DFT results

Q: What does r2SCAN give for the (105) surface of Sc2ON [I41/amd]?
A: The work function is 2.20 eV.

Task: estimate the r2SCAN result for Hf2TlN [P63/mmc].
Answer: V/N 17.0 Å3/atom

Task: estimate the HSE06 result for KSrTiTaN4 [P4/nmm, no. 129].
Answer: calculated minimum direct band gap 1.34 eV

Task: estimate the r²SCAN+rVV10 result for NaIn7Sb7 [P-3m1, no. 164].
Answer: crystal density 5.47 g/cm3, energy relative to competing phases 33 meV per atom, cohesive energy (E_coh) 2.82 eV/atom and density of states at the Fermi level 0.13 per eV per atom

Q: What does HSE06 give for Ti3Si21N32 [P-6]?
A: The calculated electronic band gap is 2.70 eV.

Task: estimate the PBEsol result for the (1 0 2) face of MgCu2Si2 [I4/mmm, no. 139].
Answer: work function 4.27 eV

Q: What does r²SCAN+rVV10 give for SnSe5 [C2/m, no. 12]?
A: The crystal density is 5.61 g/cm3, the energy relative to competing phases is 102 meV per atom and the cohesive energy (E_coh) is 2.95 eV/atom.

Q: What does r2SCAN give for Sc9Al4N6 [Cmcm, no. 63]?
A: The formation energy is -1.48 eV/atom.

Q: What does r2SCAN give for Si [P-3m1, no. 164]?
A: The formation energy is 0.10 eV/atom.

Q: What does r2SCAN give for a neutral Y monovacancy in Y2WOs3Si4 [C222, no. 21] (Y-rich)?
A: The energy of formation is 4.81 eV.

Task: estimate the r2SCAN result for Nb2MoB2 [P4/mbm, no. 127].
Answer: K0 274 GPa

Task: estimate the r²SCAN+rVV10 result for H at an interstitial site in In4As3Te [I-42m, no. 121] (remark: in a cell of 8 atoms).
Answer: interstitial hydrogen binding energy -0.19 eV and change in cell volume induced by one extra hydrogen atom -7.3 Å^3

Q: What does r²SCAN+rVV10 give for ordered AlGe0.5Si0.5SbO6 [Cmm2, no. 35]?
A: The V/N is 9.5 Å3/atom.

Task: estimate the r²SCAN+U result for the (1 1 0) face of MoTeO6 [C2/c, no. 15] (on: cation) (remark: with the H2O split).
Answer: E_ads(H2O) on a metal or metalloid ion -1.56 eV and adsorption energy difference (H2O minus NH3) at a metal or metalloid cation site 0.18 eV

Q: What does HSEsol give for TlMg5Cd3Se9 [P1, no. 1]?
A: The calculated electronic band gap is 0.85 eV.

Q: What does the study of a defect (r²SCAN+rVV10, along one configuration coordinate) give for Si on the P site in ZnP3Cl2 [P2, no. 3]?
A: The acceptor emission bandwidth at RT is 0.38 eV and the total Huang-Rhys (HR) factor of the defect centre is 12.8.

Q: What does r²SCAN+rVV10 give for antiperovskite Ca3AuN?
A: The total magnetic moment per atom is 0.00 Bohr magnetons per atom.

Task: estimate the r2SCAN result for the (11-23) face of Sc3WRu4 [R-3m, no. 166].
Answer: work function 3.63 eV

Q: What does r2SCAN give for HfAuGa [P-6m2]?
A: The shear modulus G is 71 GPa and the Young's modulus E is 182 GPa.

Q: What does a learned potential, on a structure that the potential relaxed and DFT didn't give for Cu2VO4 [I41/amd, no. 141]?
A: The equilibrium volume V0 from ML force field relaxation only (no DFT relaxation) is 10.79 Å3/atom, the MLIP formation energy (MLIP-relaxed structure, no DFT relaxation) is -1.505 eV/atom and the machine-learned force field energy above the hull of competing phases (MLFF-optimised geometry, not optimised by DFT) is 23 meV per atom.

Task: estimate the r2SCAN result for LuBiMg2O6 [R3, no. 146].
Answer: V/N 12.0 Å3/atom

Q: What does an optimally tuned hybrid (PBE-based) give for ordered In0.25Al0.75Sb [Pmn21, no. 31]?
A: The optimally tuned αSR is 26.9 % and the Wannier spread Ω of the orbital used for tuning is 4.36 Å².

Q: What does r²SCAN+rVV10 give for SbS2 [P-3m1]?
A: The crystal density is 4.38 g/cm3, the energy relative to competing phases is 117 meV per atom, the cohesive energy (E_coh) is 3.13 eV/atom and the density of states at the Fermi level is 0.54 per eV per atom.

Q: What does r2SCAN give for NaCrTiO4 [P21/m, no. 11]?
A: The maximum local magnetic moment is 2.36 Bohr magnetons, the μ_0M_s is 0.00 T and the FM stabilisation energy against the most favourable competing order is -14 meV per magnetic atom.

Q: What does BEEF-vdW give for LiIr2Si [Fm-3m]?
A: The calculated electronic band gap is 0.00 eV.

Task: estimate the r²SCAN+rVV10 result for MgAl2GeAs4 [Pmn21].
Answer: total magnetic moment per atom 0.00 Bohr magnetons per atom

Task: estimate the HSE06 result for ordered Ge0.5Si0.5HCl [Pmmn, no. 59].
Answer: calculated minimum direct band gap 3.56 eV and calculated band gap with SOC 3.56 eV

Q: What does HSE06 give for YTa3O9 [Pmc21, no. 26]?
A: The calculated band gap with SOC is 4.63 eV.

Q: What does r2SCAN give for BeGa2SnP4 [I-4]?
A: The shear modulus G is 56 GPa and the Young's modulus E is 137 GPa.

Task: estimate the r2SCAN result for the (10-10) face of Ba7I2F12 [P-6, no. 174] (another cut).
Answer: surface energy per unit area 0.40 J m-2

Task: estimate the r2SCAN result for the (001) surface of Pt2Zn [P2/m].
Answer: work function 4.95 eV

Task: estimate the r²SCAN+U result for the (0 1 0) face of NaCa3CeV3O13 [P-1, no. 2] (on: anion).
Answer: adsorption energy of atomic hydrogen on a surface anion -1.05 eV